Simulation summary

crystal, symmetry, case, method, result, experiment
BaGe2Te5, "I-42d, #122", -, r²SCAN+rVV10, formation energy per atom -0.5 eV/atom, -
grossite (monocalcium dialuminate), -, -, r²SCAN, Debye-averaged speed of sound 4.55 km s⁻¹; highest acoustic velocity v_max over all propagation directions 8.91 km s⁻¹; minimum acoustic velocity v_min over all propagation directions 3.19 km s⁻¹; polycrystalline acoustic impedance 23.4 MRayl; minimum lattice thermal conductivity at 300 K (Cahill model) 1.29 W m-1 K-1, -
BeZnS2, "Pmn2_1, #31", -, r²SCAN, magnetic moment 0.0 μB/atom, -
Zn2Si2AsP3, "C2, #5", -, r²SCAN, ρ_calc 3.78 g/cc; E_hull (compound itself excluded from the hull) 4 meV atom⁻¹; cohesive energy Ec 3.53 eV/atom, -
Cs2Te2S, "Pnma, #62", -, HSEsol, magnetic moment 0.0 μB/atom, -
BiLaSrTe, "P4/mmm, #123", temperature: 300, Boltzmann equation in the hybrid HSE06, "HSE06-BTE ⟨κl⟩ at 300 K 8.14 W m-1 K-1; HSE06-BTE phonon thermal conductivity at 300 K, minimised over all directions 7.52 W m-1 K-1; κL anisotropy (max/min) at 300 K from the HSE06 phonon BTE 1.12; average phonon linewidth as a percentage of frequency at 300 K from a BTE calculation at the HSE06 level 0.92 %; κC/(κP + κC) at 300 K (phonon BTE, HSE06) 0.76 %", -
Mg12Sc2N3, "R-3m, #166", -, r²SCAN, "line resistivity at 8 nm linewidth and 300 K (square cross-section, r2SCAN with any spin-orbit coupling correction) 15.2 μΩ cm; electron Drude lifetime τD at T = 300 K from r2SCAN, with spin–orbit correction if any 21.4 fs; electrical resistivity due to phonon scattering at 77 K in the Ziman approximation, using r2SCAN with any correction for spin-orbit interaction 1.23 μΩ cm; Drude plasma frequency from r2SCAN, SOC-corrected where applicable 4.66 eV; d ln ρe-ph/dT at T = 300 K (r2SCAN, SOC-corrected where applicable) 0.384 % per K; resistivity anisotropy ρ_max/ρ_min 127.31", -
SrAl6, P4/mmm, -, r²SCAN, ρ_calc 2.74 g/cc; cohesive energy Ec 3.33 eV/atom; N(EF) 0.471 per eV per atom, -
InK5Se4 (100), "Pbca, #61", -, r²SCAN+rVV10, surface formation energy 0.3 J m-2, -
Cu3HfTa3O11, Cc, -, r²SCAN+U, formation energy per atom -2.6 eV/atom, -
BaCu2Se2, I4/mmm, -, r²SCAN, formation energy per atom -1.0 eV/atom, -
Cu4K2O3, "I4/mmm, #139", -, r²SCAN+U, rigidity modulus 12 GPa; elastic modulus 31 GPa, -
Ta2YN4, "Cmcm, #63", -, r²SCAN, highest zone-centre vibrational wavenumber excluding the longitudinal-optical (LO) shift 742 1/cm; minimum optical vibrational frequency 70 1/cm; frequency of Y vibrating in phase with its periodic images 187 1/cm, -
Nb2TiHfLa4O6N6, "P1, #1", "gap: HSE06, wavelength: 633, height: 127", "r²SCAN with the gap of HSE06, with independent particles", largest principal refractive index at 633 nm 2.89, -
Bi7Ga2O11, Cc, -, "r²SCAN, from the optical spectrum", Drude plasma frequency 2.33 eV, -
SnB2O5, P21/c, -, HSE06, calculated energy band gap 3.8 eV, -
TiHfBa2O6, "Fm-3m, #225", -, r²SCAN, formation energy per atom -3.5 eV/atom, -
Na2KPO4, "Pmn2_1, #31", -, r²SCAN, rigidity modulus 19 GPa; elastic modulus 51 GPa, -
Ga3ZnMo (11-20), "R-3m, #166", -, r²SCAN, surface formation energy 0.7 J m-2, -
In4HgP4S, "R3m, #160", -, r²SCAN+rVV10, magnetic moment 0.0 μB/atom, -
LaScTe3, Pnma, -, r²SCAN, magnetic moment 0.0 μB/atom, -
ZnHf2Zr3Ta2O16, P21, -, r²SCAN, formation energy per atom -3.4 eV/atom, -
MnP-type nickel monogermanide, -, -, r²SCAN, vF (rms) 7.02 10⁵ m/s; Drude plasma frequency for E ∥ a 5.23 eV; b-axis plasma energy ħω_p 5.48 eV; unscreened plasma frequency along c 4.77 eV, -
TaHf3Ba4O12, "Im-3m, #229", -, r²SCAN, volume per atom 14 Å³/atom, -
magnesite (magnesium carbonate), "R-3c, #167", -, HSE06, calculated energy band gap 7.1 eV, -
Tl2Sb3AsO12, "P312, #149", -, G0W0 from r²SCAN, band narrowing at EF from r2SCAN to G0W0 -4 %; occupied band width W_occ (G0W0 starting from r²SCAN) 13.34 eV; quasiparticle residue ZF at the Fermi surface in G₀W₀ starting from r2SCAN 0.57, -
Al3TlAs4, "Pmn2_1, #31", -, r²SCAN+rVV10, B0 70 GPa, -
WNb3, "Fm-3m, #225", -, r²SCAN, magnetic moment 0.0 μB/atom, -
Li2SrSiTe4, I-42m, -, HSE06+D3, formation energy per atom -1.0 eV/atom, -
4H-AlN, P63mc, -, Boltzmann equation in r²SCAN+rVV10, "relative coherence contribution to the lattice thermal conductivity at 300 K (BTE, r2SCAN) 0.08 %; max/min LTC anisotropy at 300 K (DFT-r2SCAN + BTE) 1.27; smallest principal value of the lattice thermal conductivity tensor at 300 K from the Boltzmann transport equation with r²SCAN 208.78 W m-1 K-1; r2SCAN Boltzmann-equation mean phonon linewidth relative to frequency at 300 K 0.18 %; directionally averaged lattice thermal conductivity κL at 300 K from the r2SCAN phonon BTE 246.73 W m-1 K-1; orientationally averaged lattice contribution to the thermal conductivity for a crystallite size of 20 nm at 300 K (vdW-corrected r2SCAN) 31.8 W m-1 K-1", "AlN (phase not stated): thermal conductivity = 209 W/(m K) (ceramic, sintered with 5% Y2O3 + 1.0% C, yttrium aluminate second phase)"
zirconium(II) iodide, "P6_3/mmc, #194", "temperature: 900, bands: hse06, carriers: holes, doping: 19", strained cells' stresses (r²SCAN), longitudinal modulus used as AMSET input 39 GPa, -
Mg8ZnV6O24, I-4, -, HSE06, "calculated smallest direct band-gap energy Eg,dir 4.88 eV; ρ_calc 3.54 g/cc; E_hull (compound itself excluded from the hull) 15 meV atom⁻¹", -